Simulation summary

| Compound | Case | Theory | Remark | Result |
|---|---|---|---|---|
| α-cristobalite SiO2(101) with 4.9 single silanols per nm² | etch step (*NH)(*O)2SiF + H2O(g) → (*NH)(*O)SiF(OH) + *OH (H2O breaking the Si-O back bond; NH in place of one of the site's O neighbours), 1.63 nm² cell | r²SCAN+rVV10 | charges from the smooth valence density | overall Bader (AIM) charge on the atoms of gas-phase origin at the TS geometry -0.06 e; total Bader charge of the gas-derived atoms in the adsorbed product state -0.10 e |
| bare Cu2O(111) | etch step HBr(g) → Br (on 1 Cu) + H (on 1 O) (HBr splitting its H-Br bond, starting over Cu and O), 1.24 nm² cell | r²SCAN+rVV10 | the surface is metastable, as it has a lower form; charges from the smooth valence density | total Bader charge of the gas-derived atoms in the adsorbed product state 0.15 e |
| bare α-Al2O3(0001) | etch step Br2(g) → Br (on 1 Al) + Br (on 1 O) (Br2 breaking its Br-Br bond), 1.37 nm² cell | r²SCAN+rVV10 | charges from the smooth valence density | total Bader charge of the gas-derived atoms in the adsorbed product state -0.44 e |
| bare MgO(100) | etch step COF2(g) → COF (on 1 Mg and 1 O) + F (on 2 Mg) (COF2 breaking its C-F bond), 1.41 nm² cell | r²SCAN+rVV10 | the product is barely a minimum; charges from the smooth valence density | total Bader charge of the gas-derived atoms in the adsorbed product state -0.43 e |
| 4H-SiC(0001), with one H on each top Si atom | etch step (*C)3SiH + H2O(g) → (*C)2SiH(OH) + *CH (H2O breaking the Si-C back bond), 0.98 nm² cell | r²SCAN+rVV10 | on the hexagonally stacked one of this polytype's two terraces; charges from the smooth valence density | overall Bader (AIM) charge on the atoms of gas-phase origin at the TS geometry -0.21 e; total Bader charge of the gas-derived atoms in the adsorbed product state -0.92 e |
| GaN(10-10) with all top-layer Ga and N atoms singly terminated by OH and H, respectively | etch step *NH + HF(g) → F (on 1 H) + *NH-H (HF splitting its H-F bond), 0.99 nm² cell | r²SCAN+rVV10 | the path only exchanges a proton, and ends with the molecule whole; charges from the smooth valence density | overall Bader (AIM) charge on the atoms of gas-phase origin at the TS geometry -0.04 e |
| pristine GaP(110) | reaction SiH4(g) → SiH3* + H* (dissociative adsorption; SiH3 goes to the P atom and H to the Ga atom) at two bonded surface atoms (bare Ga and bare P), 1.25 nm² cell | r²SCAN+rVV10 | charges from the smooth valence density | total Bader charge of the atoms that came from the gas (with the products adsorbed) 0.23 e |
| bare rutile SnO2(110) slab | etch step HBr(g) → Br (on 1 Sn) + H (on 1 O) (HBr splitting its H-Br bond, starting over Sn and O), 1.29 nm² cell | r²SCAN+rVV10 | sensitive to the slab's thickness; charges from the smooth valence density | total Bader charge of the gas-derived atoms in the adsorbed product state 0.13 e |